First-principles data

Formula; Symmetry; Method; Result
TiNiSb; F-43m; LDA; "D(E) averaged from about 0.2 eV below to about 0.2 eV above EF 1.191 states/eV per atom; mean Fermi speed 2.359 10⁵ m/s"
B1 LaSb; -; PBE; D(E) averaged from about 0.2 eV below to about 0.2 eV above EF 0.149 states/eV per atom
tetragonal SnP; -; r2SCAN; "D(E) averaged from about 0.2 eV below to about 0.2 eV above EF 0.237 states/eV per atom; mean Fermi speed 14.05 10⁵ m/s; unscreened plasma energy averaged over polarisation directions 7.417 eV; in-plane Drude plasma frequency 8.847 eV; ħω_p,c 2.910 eV; product of resistivity and electron mean free path, averaged over directions 12.56 10⁻¹⁶ Ω m²"
Ta₃HfC₄; #123; r2SCAN; "D(E) averaged from about 0.2 eV below to about 0.2 eV above EF 0.295 states/eV per atom; VRH shear modulus G 223.0 GPa; VRH-averaged elastic modulus E 541.1 GPa; C11 595.2 GPa; C12 211.1 GPa; C13 139.8 GPa"